free-standing (100) slab of polar orthorhombic (Pca21) HfO2 with 3 cation layers, polar axis [001], no adsorbates / r²SCAN on r²SCAN+rVV10 geometries (remark: not checked against measurements; it may have no barrier to the lower form; only metastable) / surface energy σ (mean of both faces): 2.48 J/m2 / energy measured from that of the bulk P21/c monoclinic structure: 1367.9 meV per cation / magnitude of the vacuum-level offset between the two faces: 0.00 eV
T-phase (P42/nmc) Hf0.5Zr0.5O2 (001) film with 6 layers of metal ions and vacuum on both sides, Miller indices referred to a 3.6 × 3.6 × 5.2 Å cell, alternating Hf and Zr planes, 1 O replaced by NH per 26 Å² cell on each surface / HSE06 on r²SCAN+rVV10 geometries (remark: not checked against measurements) / surface energy σ (mean of both faces, relative to the crystal and free NH3 and H2O at 0 K): 1.92 J/m2 / energy measured from bulk monoclinic (P21/c) and reservoirs of free NH3 and H2O at 0 K: 637.1 meV per cation / parent-crystal ΔE vs. bulk monoclinic (P21/c): 124.3 meV per cation / formation energy per NH replacing one O of the pristine slab, using NH3 and producing H2O (negative if favorable): 0.999 eV